CoNi15Ge4 in P4/mmm, tetragonal was studied in DFT-r2SCAN, where its volume per atom equals 11 Å³ per atom.